| crystal | symmetry | functional | εs |
|---|---|---|---|
| monoclinic Sr₂PtTeO₆ | C2/m, monoclinic | PBEsol | 12.7 |